| compound | symmetry | system | functional | bulk modulus B_0 [GPa] |
|---|---|---|---|---|
| Y2Sc2Ge2N | I4/mmm | - | PET-OMAD-S (machine-learned potential) | 92 |
| Cs2NaBi | P6_3/mmc | - | PET-MAD-S 1.6 (machine-learned potential) | 10 |
| Ta6VCrMn8 | I4/mmm | - | PET-OMat-S (machine-learned potential) | 204 |
| ordered In0.8Ga0.2P0.2As0.8 | Imm2 | - | SevenNet-0 (machine-learned potential) | 47 |
| Zn3Se2Te | I-4m2 | - | Stillinger-Weber (force field) | 74 |
| B2 TiRu | - | - | PET-OMat-S (machine-learned potential) | 206 |
| FePtAl2 | P4/mmm | - | HSE12s | 205 |
| ordered CuAlS0.5Se1.5 | P1 | - | PET-OMat-S+D3(BJ) (machine-learned potential) | 76 |
| Ta2Nb3 | I4/mmm | - | PET-OMat-S (machine-learned potential) | 175 |
| Ti5Ga | Cmmm | - | MACE-MPA-0 (machine-learned potential) | 113 |
| cubic double perovskite Ba2CdOsO6 | - | - | r²SCAN | 134 |
| KTaSe2 | P6_3/mmc | - | SG4 | 67 |
| Ti5Ni6Al | Immm | on the lattice of Ti5Ru6Al | r²SCAN | 115 |
| TiGeO4 | Cmmm | on the lattice of SnGeO4 | rigid-ion Morse (force field) | 179 |
| Mg2Hg3SSe4 | R3m | - | PET-OMat-S (machine-learned potential) | 43 |
| Ca2FeIr4Ge3 | P-4m2 | - | PET-OMat-S (machine-learned potential) | 136 |